Computed values

Task: estimate the SevenNet-0 (machine-learned potential) result for a neutral W vacancy in K3WS4 (space group I-43m) (32-atom cell, from the pure elements).
Answer: defect formation energy 6.75 eV

Q: What does DFT-r2SCAN give for a neutral vacant K site in KTiS2 (space group R3m) (28-atom host supercell, chemical potentials taken from the elemental phases)?
A: The defect formation energy is 0.71 eV.

Task: estimate the DFT-HSE06 result for a neutral Ru antisite on the Ge site (site 1 of 2) in BaLaRu2Ge2 (space group P4mm) (24-atom host supercell, chemical potentials taken from the elemental phases) (remark: doubtful: it includes the strain energy of another functional's geometry).
Answer: defect formation energy 3.04 eV

Task: estimate the DFT-PBEsol result for a neutral Te antisite on the S site in Pb6S2Se3Te (space group P-3m1) (48-atom host supercell, chemical potentials taken from the elemental phases).
Answer: defect formation energy 0.59 eV

Q: What does DFT (LDA) give for a neutral vacant Se site (site 3 of 4) in HfPt2S2Se4 (space group P3m1) (36-atom host supercell, chemical potentials taken from the elemental phases) (remark: doubtful: it includes the strain energy of another functional's geometry)?
A: The defect formation energy is 2.02 eV.

Task: estimate the DFT-HSE06 result for a neutral vacant O site (next to 1 Cu and 1 La) in BaLaCuO4 (space group I4mm) (35-atom host supercell, chemical potentials taken from the elemental phases) (remark: doubtful: it includes the strain energy of another functional's geometry).
Answer: defect formation energy 0.50 eV

Q: What does DFT-PBEsol give for a neutral Fe antisite on the Ga site (next to 4 Fe and 8 Rh) in FeRh4AuGa2 (space group P4/mmm) (32-atom host supercell, chemical potentials taken from the elemental phases)?
A: The defect formation energy is 1.69 eV.

Q: What does BEEF-vdW give for a neutral Ti antisite on the Zr site (site 2 of 2) in Zr2Ti2CrN5 (space group R3m) (40-atom host supercell, chemical potentials taken from the elemental phases) (remark: doubtful: it includes the strain energy of another functional's geometry)?
A: The defect formation energy is -0.06 eV.

Task: estimate the DFT-PBEsol result for a neutral Zn antisite on the Ni site (next to 9 Ni and 3 Zn) in Ni4Zn (space group R-3m) (35-atom host supercell, Ni-rich regime).
Answer: defect formation energy -0.06 eV

Task: estimate the rev-vdW-DF2 result for a neutral native N interstitial in GaAl4B3N8 (space group Cm) (48-atom host supercell, chemical potentials taken from the elemental phases) (remark: doubtful: it includes the strain energy of another functional's geometry).
Answer: defect formation energy 1.99 eV

Q: What does DFT-HSE06 give for a neutral Al vacancy (site 8 of 9) in Pt4Cu2Al9 (space group P3m1) (45-atom cell, from the pure elements) (remark: doubtful: it includes the strain energy of another functional's geometry)?
A: The defect formation energy is 2.12 eV.

Task: estimate the DFT-r2SCAN result for a neutral vacant I site in TlMnSbI6 (space group P312) (27-atom host supercell, chemical potentials taken from the elemental phases).
Answer: defect formation energy 2.00 eV

Q: What does MACE-MPA-0 (machine-learned potential) give for a neutral vacant Br site in Ca2H3Br (space group P-3m1) (54-atom host supercell, chemical potentials taken from the elemental phases)?
A: The defect formation energy is 3.68 eV.

Task: estimate the DFT-r2SCAN result for a neutral native Sb interstitial in Ga3As2Sb (space group R3) (24-atom host supercell, chemical potentials taken from the elemental phases).
Answer: defect formation energy 3.73 eV

Task: estimate the vdW-DF3-opt2 result for a neutral vacant Si site (next to 1 C) in Si3CGe2 (space group C2221) (24-atom host supercell, chemical potentials taken from the elemental phases) (remark: doubtful: it includes the strain energy of another functional's geometry).
Answer: defect formation energy 2.12 eV

Task: estimate the DFT-HSE06 result for a neutral B interstitial in NaBa2Ta3O9 (space group P-3m1) (30-atom cell, from the pure elements) (remark: doubtful: it includes the strain energy of another functional's geometry).
Answer: defect formation energy 3.64 eV

Task: estimate the DFT-HSE06 result for a neutral Au vacancy in Nb2AuC (space group R-3m) (28-atom cell, from the pure elements) (remark: doubtful: it includes the strain energy of another functional's geometry).
Answer: defect formation energy 2.13 eV

Task: estimate the MS1 result for a neutral Te antisite on the Pb site in Pb2CdTe3 (space group Immm) (30-atom host supercell, chemical potentials taken from the elemental phases) (remark: doubtful: it includes the strain energy of another functional's geometry).
Answer: defect formation energy 1.52 eV

Task: estimate the DFT-r2SCAN result for a neutral Ti antisite on the Si site (next to 2 Si, 4 Ta and 2 V) in TiTa2VSi8 (space group C2) (36-atom host supercell, chemical potentials taken from the elemental phases).
Answer: defect formation energy -0.26 eV

Q: What does DFT-PBEsol give for a neutral Ta vacancy in TaRhCu2 (space group I-4m2) (36-atom cell, from the pure elements)?
A: The defect formation energy is 1.70 eV.

Task: estimate the DFT-PBEsol result for a neutral Cu antisite on the Al site in Ni3CuAl4 (space group Im-3m) (32-atom host supercell, chemical potentials taken from the elemental phases).
Answer: defect formation energy 0.87 eV

Q: What does DFT-PBEsol give for a neutral vacant In site in Zr2In (space group P63/mmc) (36-atom host supercell, Zr-rich regime)?
A: The defect formation energy is 1.93 eV.

Task: estimate the DFT-PBEsol result for a neutral native Mn interstitial in MgMnSn4 (space group Fmmm) (24-atom host supercell, chemical potentials taken from the elemental phases).
Answer: defect formation energy 1.06 eV

Task: estimate the DFT-HSE06 result for a neutral C vacancy (site 3 of 7) in Hf4Zr4C7N (space group Cm) (48-atom cell, from the pure elements) (remark: doubtful: it includes the strain energy of another functional's geometry).
Answer: defect formation energy 1.83 eV